Simulation summary

non-defect O atom near the interface of a-In3GaZn2O8 with an a-HfO2 overlayer, 4.0 Å into the amorphous In3GaZn2O8 from interface 1, total charge +1, reaction: O-H → H on another O, sought towards the channel's middle
functional: r²SCAN + harmonic transition-state theory
remark: one path at one site in one model; the products have a lower arrangement; only H's modes are counted, with one too many at the saddle; no tunnelling; not checked against measurements
k_r,H/k_r,D at 125 °C: 2.0
k_r,H/k_r,D at 400 °C: 1.5

C DB with three Si nearest neighbours near the interface of SiO2/4H-SiC, polar faces, 0.8 Å into the 4H-SiC from interface 2, the C face, (000-1), of 4H-SiC against SiO2, total charge 0, reaction: C• + H2 → C-H + H
functional: r²SCAN + harmonic transition-state theory
remark: one path at one site in one model; the products have a lower arrangement; only H's modes are counted; no tunnelling; the same calculation in HSE06 missed its lab check
k_r,H/k_r,D at 125 °C: 2.4
k_r,H/k_r,D at 400 °C: 1.8

a regular Si-Si bond near the interface of SiO2 on Si(001), 0.2 Å into the amorphous SiO2 from interface 2, total charge +1, reaction: Si-H-Si → Si-Si + H on a nearby anion
functional: r²SCAN + harmonic transition-state theory
remark: one path at one site in one model; the products have a lower arrangement; only H's modes are counted; no tunnelling; not checked against measurements
k_r,H/k_r,D at 125 °C: 5.1
k_r,H/k_r,D at 400 °C: 2.7

near-interfacial V_O in model 2 of an amorphous SiO2/InGaZnO4 bilayer, both layers amorphous, 1.2 Å into the amorphous InGaZnO4 from interface 1, total charge +1, reaction: H in the O vacancy → the vacancy + H on a nearby anion
functional: r²SCAN + harmonic transition-state theory
remark: one path at one site in one model; the products have a lower arrangement; only H's modes are counted; no tunnelling; not checked against measurements
k_r,H/k_r,D at 125 °C: 5.1
k_r,H/k_r,D at 400 °C: 2.7

dangling bond on a Ga atom back-bonded to two As and one O, near the interface between Al2O3 and In0.5Ga0.5As(001) terminated by cations, 0.5 Å into the In0.5Ga0.5As from interface 2, the lower cation-terminated (001) face of In0.5Ga0.5As against Al2O3, total charge 0, reaction: Ga• + H2O → Ga-OH + H
functional: r²SCAN + harmonic transition-state theory
remark: one path at one site in one model; the released atom ends up bonded, not free; the products have a lower arrangement; only H's modes are counted; no tunnelling; not checked against measurements
k_r,H/k_r,D at 125 °C: 1.8
k_r,H/k_r,D at 400 °C: 1.6

N dangling bond (backed by two Si) near the interface of Si4O5N2 on Si(001), 4.6 Å into the amorphous Si4O5N2 from interface 2, total charge 0, reaction: N-H + H′2 → N-H′ + HH′
functional: r²SCAN + harmonic transition-state theory
remark: one path at one site in one model; only H's modes are counted; no tunnelling; not checked against measurements
k_r,H/k_r,D at 125 °C: 3.6
k_r,H/k_r,D at 400 °C: 2.7

a regular In-O bond near the interface of amorphous Al2O3 on amorphous InGaZnO4, 3.3 Å into the amorphous InGaZnO4 from interface 2, total charge 0, reaction: In-O + H2 → In-H + H-O
functional: r²SCAN + harmonic transition-state theory
remark: one path at one site in one model; may include a change elsewhere in the stack; the products have a lower arrangement; only H's modes are counted, with one too many at the saddle; no tunnelling; not checked against measurements
k_r,H/k_r,D at 125 °C: 1.3
k_r,H/k_r,D at 400 °C: 1.1

Ga DB (As_2O back-bonded) near Al2O3/GaAs(001) with Ga termination, 0.8 Å into the GaAs from interface 1, the upper cation-terminated (001) face of GaAs against Al2O3, total charge 0, reaction: Ga• + H2O → Ga-OH + H
functional: r²SCAN + harmonic transition-state theory
remark: one path at one site in one model; the released atom ends up bonded, not free; an end point may not be fully relaxed; the products have a lower arrangement; only H's modes are counted, with one too many at the saddle; no tunnelling; not checked against measurements
k_r,H/k_r,D at 125 °C: 0.9
k_r,H/k_r,D at 400 °C: 0.9

SiO2 on biaxially strained Si0.75Ge0.25(001) (in-plane lattice constant of Si), Si dangling bond (backed by two Si and one Ge, a centre of the Pb family) near the interface, 0.9 Å into the Si0.75Ge0.25 from interface 1, total charge +1, reaction: Si-H + H on an anion → bare Si + H2
functional: r²SCAN + harmonic transition-state theory
remark: one path at one site in one model; a lower spin state wasn't relaxed; only H's modes are counted; no tunnelling; the same calculation in HSE06 missed its lab check
k_r,H/k_r,D at 125 °C: 1.9
k_r,H/k_r,D at 400 °C: 1.9

near-interfacial V_O in an amorphous Al2O3/In3GaZn2O8 bilayer, both layers amorphous, 1.4 Å into the amorphous Al2O3 from interface 2, total charge +1, reaction: H in the O vacancy → the vacancy + H on a nearby anion
functional: r²SCAN + harmonic transition-state theory
remark: one path at one site in one model; the products have a lower arrangement; only H's modes are counted; no tunnelling; not checked against measurements
k_r,H/k_r,D at 125 °C: 3.5
k_r,H/k_r,D at 400 °C: 2.2

near-interfacial V_O in an amorphous Al2O3/InGaZn4O7 bilayer, both layers amorphous, 0.1 Å into the amorphous Al2O3 from interface 1, total charge +2, reaction: H in the O vacancy + H on a nearby anion → the vacancy + H2
functional: r²SCAN + harmonic transition-state theory
remark: one path at one site in one model; an end point may not be fully relaxed; more than one step, with one saddle converged; only H's modes are counted; no tunnelling; not checked against measurements
k_r,H/k_r,D at 125 °C: 2.9
k_r,H/k_r,D at 400 °C: 2.2

a regular Zn-O bond near the interface of amorphous HfO2 on amorphous InGa3Zn2O8, 0.3 Å into the amorphous HfO2 from interface 1, total charge 0, reaction: Zn-O + H2 → Zn-H + H-O
functional: r²SCAN + harmonic transition-state theory
remark: one path at one site in one model; the bonds that change differ from those named; the end differs between HSE06 and r2SCAN; only H's modes are counted; no tunnelling; not checked against measurements
k_r,H/k_r,D at 125 °C: 2.3
k_r,H/k_r,D at 400 °C: 1.7